Calculated properties

Calculations on NiAl2Cl8 (space group C2/c) (for T = 300 K) with r²SCAN+U+rVV10 yield a median group velocity of heat-carrying phonons along the direction of lowest thermal conductivity of 1.1 km/s and a median τ_ph (heat carriers, lowest-κ direction) of 6.1 ps.

Calculations on Hf3N4 (space group Fd-3m) with DFT-r2SCAN yield a vibrational Helmholtz free energy at 50 K of 66 meV/atom, a vibrational Helmholtz free energy at 100 K of 64 meV/atom, a vibrational Helmholtz free energy at 200 K of 54 meV/atom, a vibrational Helmholtz free energy at 298 K of 36 meV/atom, a vibrational Helmholtz free energy at 600 K of -54 meV/atom and a vibrational Helmholtz free energy at 1000 K of -229 meV/atom.